Relaxed structures from a DFT study of H on P's site in InAlP2 (P-4m2)

They can include metastable forms and reference structures, such as a clean host or a free molecule. Learned potentials proposed many of the starting structures, and made any amorphous part.

A periodic cell (Al12HIn12P23, charge +1, atomic moments summing to 0.5 μB), relaxed in r2SCAN:
48
Lattice="-4.0164 -8.0328 -5.6938 4.0164 -8.0328 5.6938 -8.0328 4.0164 5.6938" pbc="T T T"
Al -6.138 -6.036 -2.843
P -2.029 -12.062 -1.586
P -6.022 -4.029 -1.563
P -6.041 -8.029 -1.549
P -2.009 -8.041 -1.54
P -2.009 -3.992 -1.531
In -8.032 -8.034 0.013
In -4.042 -8.008 0.003
In -8.015 -4.055 -0.011
In -4.041 -4.032 0.019
P 0.005 -10.206 1.52
P -3.993 -10.041 1.507
P -0.002 -6.017 1.511
P -7.93 -2.003 1.502
P -3.986 -2.005 1.539
P 0.019 -1.837 1.534
P -8.011 -6.021 1.56
P -4.01 -6.028 1.561
H -0.856 -14.101 1.796
Al -2.006 -10.072 2.825
Al -5.986 -10.04 2.802
Al -10.015 -6.012 2.823
Al -1.991 -6.027 2.834
Al -1.99 -1.983 2.839
Al -6.012 -6.019 2.856
Al -5.96 -2.003 2.861
Al -9.561 -1.999 3.136
P -5.985 -12.022 4.118
P -5.973 -8.055 4.114
P -1.988 -8.051 4.098
P 1.989 -8.025 4.12
P -6.018 -4.016 4.145
P -1.994 -4.008 4.103
P -6.018 0.01 4.147
In -8.019 -11.836 5.629
In -8.013 -8.224 5.605
In -3.977 -7.992 5.664
In -0.012 -8.032 5.687
In -8 -4.089 5.728
In -3.99 -4.002 5.674
In -0.01 -4.024 5.675
In -7.997 0.088 5.731
P -4.02 -6.012 7.229
P -0.072 -6.02 7.228
P -4.005 -2.011 7.24
Al -6.013 -6.031 8.508
Al -2.04 -6.023 8.545
Al -6.032 -2.015 8.503

A periodic cell (Al12HIn12P23, charge -1, atomic moments summing to 0.3 μB), relaxed in r2SCAN:
48
Lattice="-4.0164 -8.0328 -5.6938 4.0164 -8.0328 5.6938 -8.0328 4.0164 5.6938" pbc="T T T"
H -3.89 -6.011 -2.991
Al -5.85 -6.042 -2.896
Al -2.124 -6.007 -2.766
P -1.999 -12.063 -1.621
P -6.015 -8.028 -1.565
P -6.033 -4.039 -1.562
P -1.974 -8.055 -1.534
P -1.992 -3.969 -1.53
In -0.055 -15.547 0.029
In -0.003 -12.528 -0.002
In -4.003 -8.053 -0.018
In -8.076 -3.993 -0.04
In -4.027 -3.994 -0.006
P 0.019 -10.288 1.483
P -3.989 -10.07 1.508
P -8.048 -6.001 1.52
P -4.026 -6.034 1.524
P -0.017 -6.025 1.469
P 0.002 -1.755 1.488
P -8.127 -1.998 1.561
P -4.041 -1.995 1.557
Al -5.992 -10.055 2.805
Al -1.975 -10.097 2.811
Al -10.056 -6.002 2.821
Al -6.04 -6.037 2.822
Al -2.007 -6.036 2.807
Al -6.081 -1.997 2.821
Al -1.99 -1.977 2.811
P -6.076 -12.037 4.116
P -6.034 -8.052 4.098
P -1.996 -8.061 4.088
P 1.987 -8.024 4.088
P -6.025 -4.019 4.108
P -1.979 -4.012 4.087
P -6.037 0.017 4.114
In -4.021 -8.056 5.645
In -3.994 -4.013 5.64
In 0.001 -8.016 5.679
In -8.007 -4.139 5.705
In 0.037 -4.056 5.654
In -4.024 0.014 5.672
In -8.017 0.134 5.708
P -4.008 -6.031 7.193
P -4.013 -2.011 7.207
P 0.045 -6.02 7.259
Al -6.018 -6.031 8.503
Al -2.002 -6.003 8.51
Al -6.06 -2.015 8.478
